Simulation summary

formula  space group  case  method  volume [Å³ per atom]
orthorhombic Cs2Pd2PtSe4  Fmmm  (010) biaxial strain, ε = +0.75%  r²SCAN  29.9
trigonal ordered Sn0.25Si0.25Ge0.5  P3m1  -  GFN1-xTB (tight binding)  25.5